GGA-PBEsol gives NbW2Mo (Fm-3m, No. 225) (remark: without LO-TO splitting) a highest optical phonon frequency at Γ of 248 cm^-1.